Calculated properties

Compound; Space group; Theory; Remark; Calculated bandgap [eV]
BaLaScO4; Cmcm; HSE06; -; 4.74
LiErS2; P-3m1; HSE06; 4f levels left out; 2.75
CsAuHg; P4/nmm; r2SCANh; -; 0.54
BeTa4N5; R3m; r2SCAN; -; 0.00